Task: estimate the r2SCAN+rVV10 result for C4H14MnN8O6 in P-1, No. 2.
Answer: n-type DOS effective mass 5.7 mₑ, effective density of states at the conduction band edge at 300 K 3.5e+20 per cm³, energy of the next same-spin conduction band above the lowest conduction band 2.74 eV, separation between the spin-up and spin-down conduction band minima 0.02 eV, effective mass (holes) 5.1 mₑ and mh* (DOS) 8.0 mₑ

Task: estimate the r2SCAN result for Ti4SiPN2 in P-6m2.
Answer: width of the hyperbolic region 0.00 eV and mean interband ε″ (800–2500 nm) 37

Task: estimate the r2SCAN+U result for Ni2Mn3Fe(PO4)6 in P1, No. 1.
Answer: mean Bader basin volume V_Bader of Ni 10.2 Å³, mean Bader basin volume V_Bader of Mn 6.9 Å³, mean Bader basin volume V_Bader of Fe 7.4 Å³, mean Bader basin volume V_Bader of P 2.8 Å³ and mean Bader basin volume V_Bader of O 14.5 Å³

Q: What does r2SCAN give for CaCoGa5 in P4/mmm, No. 123?
A: The ε2 at 0.5 eV excluding the intraband (Drude) term is 43, the ε2 at 0.75 eV excluding the intraband (Drude) term is 32, the ε2 at 1 eV excluding the intraband (Drude) term is 34, the ε2 at 1.25 eV excluding the intraband (Drude) term is 36, the ε2 at 1.5 eV excluding the intraband (Drude) term is 35 and the ε2 at 2 eV excluding the intraband (Drude) term is 30.